Computed values

| Crystal | Space group | measured | Theory | Result |
|---|---|---|---|---|
| Al₄Ga₂As₃Sb₃ | No. 156 | - | PBEsol | volume per atom 26.0 Å3/atom |
| Cs3NaS2 | P-4m2 | - | r²SCAN | ΔH_f -1.12 eV per atom |
| Al₂Te₃ | No. 44 | Al2Te3 (defect wurtzite): density = 4.5 g/cm³ | HSE06 | length of lattice vector a 4.182 angstrom; unit-cell edge length b 12.66 angstrom; lattice constant c 6.144 angstrom; ρ 4.460 g/cm³; ⟨d_NN⟩ 2.592 angstrom |
| MoCo2Cu | I4/mmm | - | MACE-MPA-0 (machine-learned potential) | lowest Γ-point phonon frequency excluding acoustic modes (imaginary reported as negative) 163.0 cm⁻¹ |